According to ωB97M(2) with measured sublimation enthalpies and rev-vdW-DF2's formation energy of the solid, the reaction WCl5(g) + 9 SiH3Cl(g) → WSi2(s) + 7 SiCl2(g) + 27/2 H2(g) (remark: the same calculation in ωB97M-V missed its lab check) has a 298 K reaction enthalpy of 5.38 eV.
According to harmonic transition-state theory on rev-vdW-DF2, RuHF4* → RuF4* + H* on the Al-terminated RuAl(100) surface (remark: this method missed its lab check on barriers) has a log10 k$_{fwd}$ (s⁻¹) at 200 °C of 7.2, a log10 k$_{fwd}$ (s⁻¹) at 300 °C of 8.2, a log10 k$_{fwd}$ (s⁻¹) at 400 °C of 8.9 and a log10 of the reverse reaction rate per site in s⁻¹ at unit coverages and 300 °C of 5.8.